DFT results

compound, space group, system, method, remark, result
Cu3O2F2, P21/c, "(010) surface, 9.0 Å film", r²SCAN, doubtful: two programs disagree under PBEsol, largest local magnetic moment (spin contribution) 0.699 Bohr magnetons
SrAu2ZnGa, I-4m2, -, r²SCAN, -, average DOS within approximately ±0.2 eV of the Fermi level 0.436 states/eV per atom